| crystal | symmetry | case | method | remark | surface formation energy [J/m2] |
|---|---|---|---|---|---|
| monoclinic NbTe2 | C2/m, no. 12 | (20-1)-oriented surface | r²SCAN+rVV10 | - | 0.24 |
| rhombohedral InBeAsTe | R3m, no. 160 | (11-26)-oriented surface | r²SCAN+rVV10 | perhaps lowered by a distortion | 0.71 |
| rhombohedral Sb8Se3 | R-3m, no. 166 | (0001)-oriented surface | r²SCAN+D4 | - | 0.18 |
| BeNiO2 | P3m1 | (01-12) surface | r²SCAN+U | - | 1.06 |
| hexagonal Zn3CuTa2 | P63/mmc, no. 194 | (11-23)-oriented surface | r2SCAN meta-GGA | - | 2.28 |
| cubic Sn3As3P | I213, no. 199 | (110)-oriented surface | r²SCAN+rVV10 | perhaps lowered by a distortion | 0.83 |
| rhombohedral Be4Ni4P | R3m, no. 160 | (11-20)-oriented surface, NSP calculation | DFT (PBEsol) | - | 2.14 |
| tetragonal Zr2C | P42/mnm, no. 136 | (310)-oriented surface | r2SCAN meta-GGA | - | 2.01 |
| Pb3CrO6 | P-1 | (10-1) surface, no spin | r2SCAN meta-GGA | - | 0.22 |
| monoclinic SnAg3Ge3SiP6 | Cm, no. 8 | (11-2)-oriented surface | r²SCAN+rVV10 | may be polar | 1.06 |
| trigonal Sn2PbO6 | P321, no. 150 | (03-32)-oriented surface | r2SCAN meta-GGA | - | 1.34 |
| cubic GaMgLi2 | F-43m, no. 216 | (100)-oriented surface | DFT (PBEsol) | - | 0.93 |
| TiSnO4 | Pnc2 | (111) surface | r2SCAN meta-GGA | - | 1.40 |
| tetragonal Be3MgTe4 | I-42m, no. 121 | (103)-oriented surface | r2SCAN meta-GGA | - | 0.47 |
| cubic Mg3GeBr3 | Pm-3m, no. 221 | (110)-oriented surface | DFT (PBEsol) | - | 0.16 |
| monoclinic SnCdAg2O4 | C2/m, no. 12 | (111)-oriented surface | r2SCAN meta-GGA | - | 0.69 |
| HgZn2BeSe4 | I-42m | (102) surface | r²SCAN+rVV10 | - | 0.51 |
| tetragonal Al4C2SeS | I-4, no. 82 | (110)-oriented surface | r2SCAN meta-GGA | - | 1.53 |
| monoclinic Si2TeS3 | C2, no. 5 | (11-2)-oriented surface | r²SCAN+rVV10 | - | 0.66 |
| triclinic Mn2Ni3Mg8O13 | P1, no. 1 | (13-2)-oriented surface | r²SCAN+U | - | 1.03 |
| orthorhombic AcHO | Pnma, no. 62 | (100)-oriented surface | r2SCAN meta-GGA | - | 0.72 |
| tetragonal Al2BeSiAs4 | I-42m, no. 121 | (103)-oriented surface | r2SCAN meta-GGA | - | 1.09 |
| monoclinic TiPt2O6 | C2/m, no. 12 | (401)-oriented surface | r²SCAN+U | - | 1.35 |
| orthorhombic PtSrO2 | Pmmm, no. 47 | (100)-oriented surface | r2SCAN meta-GGA | - | 0.64 |